Computed values

Within PBE+D3, a nanosheet of SbInSe₂Te (in-plane εxx = εyy = +2%) is found to have an ionisation energy of 5.5 eV.
Within MACE-MPA-0+D3(BJ) (machine-learned potential), Ba2SeS (space group P4/mmm) (+1.2% biaxial strain in the (001) plane) is found to have a lowest ω_opt(Γ) (< 0 if imaginary) of 57.33 cm⁻¹.